formula, case, method, remark, result
near-interface Si dangling-bond defect backed by one Si and two O in SiO2 on Si(001) (model 2), "0.9 Å into the amorphous SiO2 from interface 1, total charge 0, reaction: Si-H + HF → Si-F + H2", RPBE, one path at one site in one model; not checked against measurements, "energy at the top of the reaction barrier, taking the isolated uncharged passivated site plus HF in vacuum as zero 1.61 eV; final-state energy minus the summed energies of the separate neutral passivated site and gas-phase HF molecule -1.03 eV; ΔE of reaction, isolated reactants to isolated products -1.17 eV"
a Ga dangling bond (backed by three N) near the interface of Si3N4 on the polar faces of GaN, "0.6 Å into the GaN from interface 1, the Ga face, (0001), of GaN against Si3N4, total charge 0, reaction: among the atoms of Ga-H + HF, a step that breaks Ga-H, Ga-F, Si-F and N-H and forms Ga-F and H-H", HISS, one path at one site in one model; a more direct path may be much lower; not checked against measurements, "energy at the top of the reaction barrier, taking the isolated uncharged passivated site plus HF in vacuum as zero 0.96 eV"